DFT results

[DFT (r2SCAN)] Cu2HgGeSe2Te2 (C2), Au substituting for Hg, 1 in 4: unit-cell edge length a = 12.91 angstrom, lattice parameter b = 5.962 angstrom, c lattice constant = 5.953 angstrom, mean dopant–neighbour distance over the 4 closest atoms = 2.664 angstrom, change in cell volume per atom = -1.069 %
[DFT (r2SCAN)] RhPdCuIn (F-43m, #216): unit-cell edge length a = 6.199 angstrom
[r2SCAN+rVV10] NbWSe3Te (P3m1, #156), Br substituting for Te (site 2 of 2), 1 out of 6: unit-cell edge length a = 3.426 angstrom, c lattice constant = 26.32 angstrom, mean dopant–neighbour distance over the 3 closest atoms = 2.641 angstrom, change in cell volume per atom = -1.614 %
[DFT (r2SCAN)] Rh2AgSi (P4/mmm, #123), Ga substituting for Si, 1 out of 8: unit-cell edge length a = 2.884 angstrom, c lattice constant = 6.788 angstrom, mean dopant–neighbour distance over the 8 closest atoms = 2.511 angstrom, change in cell volume per atom = 0.438 %
[DFT (r2SCAN)] IrRhZnAl (F-43m, #216): unit-cell edge length a = 5.975 angstrom
[DFT (r2SCAN)] ZrPdGe (Pnma, #62), Ti substituting for Zr, doped with 25% titanium: unit-cell edge length a = 6.644 angstrom, lattice parameter b = 3.929 angstrom, c lattice constant = 7.694 angstrom, mean dopant–neighbour distance over the 15 closest atoms = 3.062 angstrom, change in cell volume per atom = -2.324 %
[hybrid DFT (HSE06)] SrTa4O11 (P6322), C substituting for O (site 3 of 3), 1 in 22: unit-cell edge length a = 6.308 angstrom, c lattice constant = 12.46 angstrom, mean dopant–neighbour distance over the 2 closest atoms = 2.134 angstrom, change in cell volume per atom = 1.638 %
[DFT (r2SCAN)] LaAg2Si2 (I4/mmm, #139), As substituting for Si, 1 out of 10: unit-cell edge length a = 4.322 angstrom, c lattice constant = 10.68 angstrom, mean dopant–neighbour distance over the 5 closest atoms = 2.708 angstrom, change in cell volume per atom = 0.839 %
[DFT (r2SCAN)] Ca3TeC3 (P-6m2): unit-cell edge length a = 4.167 angstrom, c lattice constant = 9.581 angstrom, volumetric mass density = 3.272 g/cc, mean NN distance = 2.166 angstrom, mean interatomic distance between tellurium and its 6 nearest neighbouring atoms = 3.119 angstrom
[DFT (r2SCAN)] CaZnSi (P63/mmc), Li substituting for Zn, 1 in 8: unit-cell edge length a = 4.207 angstrom, c lattice constant = 8.274 angstrom, mean dopant–neighbour distance over the 3 closest atoms = 2.449 angstrom, change in cell volume per atom = 0.423 %
[DFT-PBEsol] Co2PtAl3, (110) film, about 8 Å thick (on the ordered crystal's own axes): unit-cell edge length a = 3.956 angstrom, lattice parameter b = 9.414 angstrom, mean NN distance = 2.465 angstrom, thickness d from the bottommost to the topmost atom = 6.220 angstrom
[DFT (r2SCAN)] Sr3CaZn4 (P4/mmm), La substituting for Ca, 1 in 4: unit-cell edge length a = 3.841 angstrom, c lattice constant = 15.27 angstrom, mean dopant–neighbour distance over the 8 closest atoms = 3.175 angstrom, change in cell volume per atom = 0.437 %
[DFT (r2SCAN)] ordered K1.5Na0.5AuSb (Pm, #6): unit-cell edge length a = 6.203 angstrom, lattice parameter b = 6.377 angstrom, c lattice constant = 6.712 angstrom
[DFT (r2SCAN)] Mg7Pt2Au2 (Imm2), Li substituting for Mg (next to 1 Au, 8 Mg and 3 Pt), 2.86% Li: unit-cell edge length a = 4.330 angstrom, lattice parameter b = 12.35 angstrom, c lattice constant = 7.425 angstrom, mean dopant–neighbour distance over the 12 closest atoms = 2.898 angstrom, change in cell volume per atom = -0.629 %
[DFT (r2SCAN)] CaMgGa2Al (I-4m2, #119): unit-cell edge length a = 4.278 angstrom, c lattice constant = 11.39 angstrom, volumetric mass density = 3.676 g/cc, mean NN distance = 2.712 angstrom, smallest interatomic separation = 2.466 angstrom
[DFT (r2SCAN)] YAu8Al2 (C2/m): unit-cell edge length a = 13.99 angstrom, lattice parameter b = 4.256 angstrom, c lattice constant = 7.563 angstrom